Computed values

Calculations on a freestanding 0.42 nm thick membrane with (100) surface orientation, made of Al1 Cu3 (Pmmn, no. 59) (with the a axis shorter than b, 2 atomic layers, 300 K, current along [001]) with RPBE on rescaled r²SCAN geometries (remark: not checked against measurements) yield a ballistic conductance per width of 6.03 G₀/nm, a ballistic conductance per cross-sectional area of 1.09 ×10¹⁵ S/m², a ratio to the bulk's ballistic conductance per area of 1.16 and a ratio to the bulk's conductivity (at the same constant relaxation time) of 1.11.
Calculations on a gain peak (mostly the antisymmetric Si-O stretch of O bonded to two Si) in the infrared difference spectrum (after less before, reacting groups only, field normal to the surface, 20 cm-1 line width) of the step O-SiMe3* + Si2Cl6 → O-Si(SiCl3)Cl2* + SiMe3Cl (earlier: SiMe3(NMe2) binds at O-H and loses NMe2 as HNMe2; SiCl3 = trichlorosilyl) on α-cristobalite SiO<sub>2</sub>(101) with a single-silanol density of 4.9 nm⁻² (1.6 nm² cell) with r²SCAN+rVV10 (remark: not checked against measurements; the product may have lower forms) yield an infrared intensity gained (per cell, as that of one line of the same height) of 380 km/mol.
Calculations on the reaction in which H<sub>2</sub>O<sub>2</sub> keeps its own O–O bond while splitting the Zr–O bond of Zr(OSiH<sub>3</sub>)<sub>2</sub>(OH)–OSiH<sub>3</sub> (a cluster model of zirconium silicate) in water (3 further explicit waters, etchant at 1 mol/L, a path on which the metal first binds the new group) with PBE0-D3(BJ)/SMD//B3LYP-D4 (remark: this method missed its lab check; the change with temperature is unreliable; the metal has fewer neighbors than in many solids, so may react far more easily than its film; the metal may hold too few waters; ωB97M-V's barriers on metals are below measured ones; forms with a further bridge, which can be much lower, were left out) yield a log10 of the Eyring rate per bond in s⁻¹ (80 °C, 1 mol/L of etchant) of 8.3.
With LAK ΔSCF on r²SCAN geometries, we obtain for a Ti atom (bonded to 1 O at 1.83 Å, 4 N at 1.95 to 2.23 Å and 1 F at 2.36 Å; bonded to the added F; in the electrode's outer plane) at F on N's site (in the electrode's outer plane) in a stack of metal-insulator-metal stack of monoclinic (010) ZrO<sub>2</sub> with (001) TiN electrodes and an additional oxygen dose of 5.5 × 10¹⁴ atoms/cm² (remark: atoms' shifts narrowly missed their lab check; one small model of the interface) a core-level Ti 2p3/2 binding energy (from the Fermi level, calibrated to one measured line) of 455.63 eV and a core-level Ti 2p binding-energy shift (relative to the mean line inside the electrode without the defect) of 0.71 eV.
With r2SCAN meta-GGA, we obtain for F trapped at a vacancy in Au (Fm-3m) (F next to 12 Au) a Bader charge of F of -0.68 e and a Bader volume of F of 11.2 Å³.
With r²SCAN+rVV10, we obtain for the etch step *NH + HF(g) → F (held as an anion, near the surface but with no covalent bond to it) + *NH-H (HF splitting its H-F bond) on AlN(10-10), with one NH2 on each top Al and one H on each top N (0.93 nm² cell) a highest occupied level of the slab (before the step, relative to vacuum) of -5.28 eV and a lowest unoccupied level of the slab (before the step, relative to vacuum) of -1.14 eV.
With r²SCAN on r²SCAN+rVV10 geometries, we obtain for a free-standing (0001) film of 7 cation layers cut from wurtzite (P63mc) ZnO (2×2 cell, with 2 × (OH⁻ added on the positive face and H⁺ added on the negative face) per 36 Å² cell) (remark: not checked against measurements; sensitive to the arrangement of H) a vacuum level at the polarization's positive face minus that at its negative face of -0.41 eV.
Calculations on a Zn atom (bonded to 4 O; 2.81 Å from the defect) at an O vacancy (charge 0; the missing O was bonded to 3 Ga; nearest metals Ga at 1.6 Å, Ga at 1.7 Å, Ga at 2.1 Å, Zn at 2.8 Å and Ga at 3.0 Å) in amorphous gallium zinc oxide with an atomic Ga:Zn ratio of 5:1 with r2SCAN meta-GGA (remark: not checked against measurements; a learned potential made the glass; with the core hole its sign may differ) yield an initial-state Zn 1s binding-energy shift (relative to its element's mean in the defect-free film) of 0.22 eV and an initial-state Zn 1s binding-energy shift (relative to the same atom without the defect) of 0.15 eV.
Calculations on an O atom (of a hydroxyl; neighbours Ga at 1.85 Å (which has 4 O), Zn at 2.11 Å (5 O); H at 0.980 Å; 0.98 Å from the defect) at interstitial H (charge -1; as a hydroxyl; nearest metals Ga at 2.3 Å, Zn at 2.5 Å, Zn at 2.8 Å, Ga at 2.9 Å and In at 2.9 Å) in a-InGaZnO (In:Ga:Zn = 2:3:1) with r2SCAN meta-GGA (remark: not checked against measurements; a learned potential made the glass; it may ionize in a larger cell; metals trap two of the electrons, and in HSE06 such forms are almost never as stable as charge +1; without the cell's charged background, about 0.2 eV higher per unit of positive charge; with the core hole its sign may differ) yield an initial-state O 1s binding-energy shift (relative to its element's mean in the defect-free film) of 0.54 eV and an initial-state O 1s binding-energy shift (relative to the same atom without the defect) of 0.29 eV.
With DFT (PBEsol), we obtain for the band of the Si-N stretch of NH2 bonded to Si (mixed with the antisymmetric Si-N stretch of NH bonded to two Si; 3 modes per cell) at the reacting site after the step N-H* + N-Hf(NH2)3* → (N)2Hf(NH2)2* + NH3 (earlier: HfCl4 binds at N-H and loses Cl as HCl, then NH3 replaces the grafted group's Cl with NH2, releasing HCl (three times)) on β-Si3N4(0001) with 6.0 NH2 and 6.0 NH per nm² (1.5 nm² cell) (remark: not checked against measurements; the product may have lower forms; less sure, as it couples to atoms that were held; rough, from few k-points) an infrared intensity (per cell, summed over both in-plane directions) of 660 km/mol.
Calculations on an O atom (bonded to 2 In and 2 Zn; 3.05 Å from the defect) at an O vacancy holding one H (charge +1; as H on metal; the missing O was bonded to 1 In and 2 Zn; nearest metals Zn at 1.8 Å, In at 2.1 Å, Zn at 2.4 Å, Zn at 3.4 Å and Zn at 3.5 Å) in amorphous indium zinc oxide with an atomic In:Zn ratio of 1:1 with r2SCAN meta-GGA (remark: not checked against measurements; a learned potential made the glass; the structure isn't a minimum in HSE06; without the cell's charged background, about 0.2 eV higher per unit of positive charge; with the core hole its sign may differ) yield an initial-state O 1s binding-energy shift (relative to its element's mean in the defect-free film) of 0.05 eV and an initial-state O 1s binding-energy shift (relative to the same atom without the defect) of -0.01 eV.
Calculations on an N vacancy (charge -1; 4.0 Å into the Al0.25Ga0.75N from the interface at the Ga face (0001) of Al0.25Ga0.75N; nearest its centre are Al at 1.8 Å, Ga at 1.8 Å and Ga at 1.9 Å) in a stack of Al<sub>2</sub>O<sub>3</sub>/Al<sub>0.25</sub>Ga<sub>0.75</sub>N(0001) stack with PBEsol on HSE06 geometries (remark: atoms' shifts narrowly missed their lab check; one small model of the interface; the glass has partly ordered) yield an initial-state N 1s binding-energy shift caused by the defect (mean over 2 atoms 3.1 Å from the defect's centre, the higher in value of 2 sorts there) of -0.30 eV, an initial-state Ga 2p binding-energy shift caused by the defect (one atom 3.1 Å from the defect's centre) of -0.38 eV, an initial-state N 1s binding-energy shift caused by the defect (one atom 3.2 Å from the defect's centre, the lower in value of 2 sorts there) of -0.52 eV, an initial-state N 1s binding-energy shift caused by the defect (mean over 2 atoms 3.2 Å from the defect's centre, the higher in value of 2 sorts there) of -0.34 eV, an initial-state N 1s binding-energy shift caused by the defect (one atom 3.3 Å from the defect's centre, the 3rd highest in value of 3 sorts there) of -0.67 eV and an initial-state N 1s binding-energy shift caused by the defect (one atom 3.3 Å from the defect's centre, the 2nd highest in value of 3 sorts there) of -0.53 eV.
Calculations on H interstitial in amorphous In-Ge-O (In:Ge = 5:1) (155-atom sample no. 6) with HSE06 + transition-state theory with r²SCAN prefactors (remark: a learned potential made the glass; the activation energy is too high, to judge by measurements on In-Ga-Zn oxides) yield a log10 of the defect's diffusivity in cm²/s (charge +1, at 100 °C) of -15.7, a log10 of the defect's diffusivity in cm²/s (charge +1, at 200 °C) of -12.7, a log10 of the defect's diffusivity in cm²/s (charge +1, at 300 °C) of -10.9 and a log10 of the defect's diffusivity in cm²/s (charge +1, at 400 °C) of -9.7.
Calculations on the reaction Ru(C6H6)(chd)* → Ru(chd)* + C6H6* on Ru(10-11) (chd: 1,3-cyclohexadiene) with optB88-vdW//rev-vdW-DF2 (remark: the same calculation in rev-vdW-DF2 missed its lab check; the path may rise further; only an estimate, as no saddle converged; further bonds break past the saddle) yield an activation barrier from the adsorbed reactant of 0.69 eV and an energy of the transition state relative to the gas-phase reactant of -1.19 eV.
Calculations on an added O atom (bonded to 2 Si at 1.66 to 1.98 Å and 1 Al at 1.91 Å; 0.4 Å into the amorphous SiO2 from the interface) at interstitial O (charge -2; 0.4 Å into the amorphous SiO2 from the interface) in a stack of a-Al<sub>2</sub>O<sub>3</sub>/a-SiO<sub>2</sub> stack with PBEsol ΔSCF on HSE06 geometries (remark: atoms' shifts narrowly missed their lab check; one small model of the interface; includes a wider rearrangement of the stack; atoms move off their sites; a lower structure may be missing; includes this model's interface dipole; not converged with the cell's size) yield a core-level O 1s binding-energy shift (relative to the mean line inside the amorphous Al2O3 without the defect) of -0.77 eV and an initial-state part of the O 1s shift (relative to the mean line inside the amorphous Al2O3 without the defect) of -0.83 eV.
Calculations on magnesium- and hafnium-codoped wurtzite Al<sub>0.75</sub>Sc<sub>0.25</sub>N, with 8.33% and 8.33% of cation sites occupied, respectively (stress-free, one quasi-random Al28Sc12Hf4Mg4N48 cell, uniform polarization reversal through the layered hexagonal structure) with DFT (PBEsol) (remark: the same calculation in r2SCAN+rVV10 missed its lab check; real films switch at far lower fields) yield an intrinsic coercive field from the path's steepest slope (forward) of 5.9 MV/cm and an intrinsic coercive field from the path's steepest slope (backward) of 4.8 MV/cm.
With RPBE on rescaled r²SCAN geometries, we obtain for a freestanding 3.99 nm thick membrane with (110) surface orientation, made of Nb (Im-3m, no. 229) (17 atomic layers) (remark: this method missed its lab check on elements' work functions) a work function of 4.36 eV.
With harmonic transition-state theory on rev-vdW-DF2, we obtain for the reaction Hf(MeCp)(CH3)* → Hf(MeCp)* + CH3* on Si-terminated HfSi(210) (axes b < c < a) (remark: this method missed its lab check on barriers) a log10 of the forward rate constant in s⁻¹ (200 °C) of -1.7, a log10 of the forward rate constant in s⁻¹ (300 °C) of 0.9, a log10 of the forward rate constant in s⁻¹ (400 °C) of 2.7 and a log10 of the backward rate constant in s⁻¹ (300 °C, per site at unit coverages) of 9.4.
Calculations on an In atom (bonded to 5 O; to 6 O without the defect; 2.25 Å from the defect) at an O vacancy with one H 2.5 Å away (charge -1; as H on metal; the missing O was bonded to 2 In and 1 Ga; the metals nearest to the vacant site are In at 1.4 Å, Ga at 1.6 Å, In at 2.2 Å, In at 3.2 Å and In at 3.5 Å) in amorphous In-Ga-Zn oxide (In:Ga:Zn = 10:1:1) with LAK on r²SCAN geometries (remark: such values missed their lab check, which had only other elements; a learned potential made the glass; metals trap two of the electrons, and in HSE06 such forms are almost never as stable as charge +1) yield a quadrupole coupling C_Q of ¹¹⁵In of 189 MHz.
Calculations on a hydroxyl's O at interstitial H (charge +1) in amorphous In-Ga-Zn oxide (In:Ga:Zn = 2:1:1) with r²SCAN ΔSCF (remark: a learned potential made the glass; without the cell's charged background, about 0.2 eV higher per unit of positive charge; some sites aren't minima in HSE06; some sites include a lasting rearrangement of the glass) yield a core-level O 1s binding-energy shift (relative to its element's mean in the defect-free film, mean over the 3 sites where it's bonded to 1 In and 2 Zn) of 1.49 eV.
Calculations on an O atom (bonded to 2 In and 1 Zn; to 2 In and 2 Zn without the defect; 1.57 Å from the defect) at interstitial H (charge -1; as a hydroxyl; nearest metals Zn at 2.6 Å, In at 2.6 Å, In at 2.9 Å, In at 2.9 Å and In at 3.0 Å) in amorphous In-Ga-Zn oxide (In:Ga:Zn = 2:1:2) with r2SCAN meta-GGA (remark: such values missed their lab check; a learned potential made the glass; it may ionize in a larger cell; metals trap two of the electrons, and in HSE06 such forms are almost never as stable as charge +1) yield a quadrupole coupling C_Q of ¹⁷O of 2.37 MHz and a field-gradient asymmetry η of 0.44.
Calculations on Hf<sub>0.5</sub>Zr<sub>0.5</sub>O<sub>2</sub> (polar orthorhombic Pca2₁) doped with Ba on 3.12% of the cation sublattice and charge-balanced by vacancies on 1.56% of O sites (clamped to the polar phase's (001) plane at -1% biaxial strain, in its own lowest orientation, one quasi-random Zr16Hf15BaO63 cell) with r²SCAN+rVV10 yield a volume per cation site of 33.37 Å³ and a mean in-plane stress (positive if tensile) of -4.5 GPa.
Calculations on a surface Hf atom (bonded to 5 O, and to N of the adsorbate; 0.8 Å below the adsorbate-free surface's top heavy atom) beside intact adsorbed N2H4 on clean (001) face of HfO<sub>2</sub> in the monoclinic phase (coverage 0.95 per nm²) with r²SCAN ΔSCF on r²SCAN+rVV10 geometries (remark: its lab check passed, but had no case like this; the surface is metastable, as it has a lower form; less sure for a transition metal in a compound) yield a core-level Hf 4f7/2 binding-energy shift (relative to the substrate's own line) of 0.15 eV, an initial-state part of the Hf 4f7/2 shift (relative to the substrate's own line) of -0.01 eV and a final-state (screening) part of the Hf 4f7/2 shift (relative to the substrate's own line) of 0.16 eV.
With r²SCAN+rVV10 on rescaled rev-vdW-DF2 geometries, we obtain for a single Sc_Si defect 2.5 Å beneath the Si-terminated t-MoSi<sub>2</sub>(112) surface (remark: the same calculation in rev-vdW-DF2 missed its lab check on pure metals) a substitution energy (Sc taken from solid Sc, Si returned to solid Si) of 0.73 eV and a segregation energy (from the like site 4.4 Å deep, negative if this site is favored) of -0.17 eV.